| Compound | Symmetry | System | Theory | Remark | Result |
|---|---|---|---|---|---|
| GeSnSTe | P4/mmm | - | MACE-MPA-0 (machine-learned potential) | without LO-TO splitting | top zone-centre optical mode 141 1/cm |
| barium titanium tin oxide Ba2TiSnO6 | P4/mmm, No. 123 | +4.5% uniaxial strain along [110] | PET-OMat-S (machine-learned potential) | - | V/N 14.3 Å3/atom |
| tin oxide SnO | - | two-dimensional structure | r²SCAN | - | computed VBM–CBM gap 3.39 eV |
| indium aluminum oxide InAlO3 | R32, No. 155 | +0.75% uniaxial strain along [1-100] | LDA | - | V/N 10.4 Å3/atom |
| tin lead oxide Sn3PbO4 | - | two-dimensional structure, -1.6% uniaxial strain in its plane, at right angles to a shortest lattice vector | HSE06@PBE | - | computed lowest direct band-gap energy E_dir 3.786 eV |
| intermetallic LuLaSn6 | P4/mmm, No. 123 | - | PBEsol | - | D(E) averaged from about 0.2 eV below to about 0.2 eV above E_F 0.548 states/eV per atom |
| tetragonal CsPb2Cl5 | - | at 2 GPa | PBEsol | - | computed lowest direct band-gap energy E_dir 3.805 eV |
| Pb3Be3S2Se4 | P4mm, No. 99 | - | PET-OMat-S (machine-learned potential) | without LO-TO splitting | top zone-centre optical mode 705 1/cm |